Computed values

a substitutional La impurity (Ge or Si site) at the SiO₂/Si₀.₇₅Ge₀.₂₅(001) interface (0.83×10¹⁴ per cm²) was studied in DFT (r2SCAN) (remark: includes band bending; an idealized interface; this method failed its lab check), where its potential step from the dopant (rise of SiO2's bands against Si0.75Ge0.25's) equals 1.07 eV.